With r2SCAN+D3(BJ), we obtain for orthorhombic Rb2PN5 in Fmmm an electron band mass of 1.07 mₑ.
Calculations on AlIn3AsSb3 in Pmm2 with r2SCAN+D4 (remark: doubtful: the gap is so narrow that the bands may be inverted) yield an electron band mass of 0.04 mₑ.